According to TASK, a sheet of ordered MgBr$_{0.5}$I$_{1.5}$ (Pm, #6) (2-layer-thick film) has a m$_e$* of 0.42 m_0.
According to optB88-vdW, Ba$_2$ZnNSb (P2$_1$/m, #11) has a m$_e$* of 0.70 m_0.
At the r²SCAN level, ZrPd$_2$O$_6$ (P-31m, #162) (remark: doubtful) shows a m$_e$* of 0.85 m_0.
According to PBEsol, CaHgBr$_2$ (R-3m, #166) has a m$_e$* of 0.60 m_0.
According to HSE06, CsRbPtC$_2$ (P3m1, #156) has a m$_e$* of 0.39 m_0.
At the PBEsol level, Cd4ZnS5 (R3m) shows a m$_e$* of 0.12 m_0.
At the BLYP+U level, Ca$_4$MnHgO$_6$ (C2/m, #12) shows a m$_e$* of 0.48 m_0.
At the r2SCAN+D3(BJ) level, a sheet of platinum(IV) sulfide (PtS$_2$) (R-3m, #166) (2-layer-thick film) (remark: doubtful) shows a m$_e$* of 0.53 m_0.
At the PBEsol level, MgCu$_2$SiSe$_4$ (I-42m, #121) shows a m$_e$* of 0.11 m_0.
At the HSE12s level, a sheet of NbSe$_2$IBr (P-1, #2) (4-layer-thick film) shows a m$_e$* of 1.43 m_0.
At the mBJ level, Rh$_4$BiP$_3$S$_4$ (R3, #146) (remark: doubtful) shows a m$_e$* of 1.08 m_0.
At the r²SCAN level, ordered K$_{1.25}$Li$_{0.75}$O (P-43m, #215) shows a m$_e$* of 0.46 m_0.
At the HSE12+SOC level, Sn5S8Se2 (C2/m) (remark: doubtful: the k-points may have missed a band edge, or a crossing of bands) shows a m$_e$* of 0.40 m_0.
According to LAK, Mg$_2$Hg$_2$SeTe$_3$ (Pm, #6) has a m$_e$* of 0.12 m_0.
At the PBEsol+D3 level, Ga2Te5 (Cmc21) (remark: doubtful) shows a m$_e$* of 0.32 m_0.
According to r²SCAN, Hg$_2$SiS$_4$ (I-42m, #121) has a m$_e$* of 0.21 m_0.